Calculated properties

Crystal & Space group & Case & Theory & Remark & Result & measured \\
\hline
Lu6Ni2Sn & Immm & (101) surface, no spin & r2SCAN & - & surface energy per unit area 1.25 J/m^2 & - \\
ZnBeSi2N4 & Pc & (011) surface & r2SCAN & may be polar & surface energy per unit area 2.18 J/m^2 & - \\
orthorhombic Ca$_{3}$Mo$_{2}$O$_{7}$ & #36 & - & HSE06 & - & net magnetic moment μ 0.00 μB/atom & - \\
orthorhombic SrCuO$_{2}$ & - & - & r2SCAN+U+rVV10 & - & density 5.40 g/cm^3; signed distance to the hull of all other phases (positive above) -1 meV atom⁻¹ & density = 5.32 g/cm³ (single crystal, X-ray density) \\
tetragonal Ag$_{2}$CdSnTe$_{4}$ & #82 & - & r2SCAN+rVV10 & - & net magnetic moment μ 0.00 μB/atom & - \\
monoclinic K$_{2}$LiVO$_{4}$ & #12 & (110) facet & r2SCAN & - & surface energy per unit area 0.31 J/m^2 & - \\
monoclinic AgCdGaTe$_{3}$ & #8 & - & G0W0 with spin-orbit coupling & - & calculated electronic band gap 0.72 eV & - \\
orthorhombic CuAlSnS$_{4}$ & #74 & - & HSE06 & - & calculated minimum direct band gap 1.52 eV & - \\